At the r²SCAN+rVV10 level, a neutral B atom on In's site in InP(110) surface without adsorbates (1.47 nm² surface cell) shows a Bader charge of B in the topmost layer of 0.43 e, a Bader charge of B in the second atomic layer of 0.54 e, a Bader charge of the B atom in the third atomic layer of 0.54 e, a q_Bader(B), fourth atomic layer of 0.55 e and a q(B) from Bader partitioning, layer 6 of 0.54 e.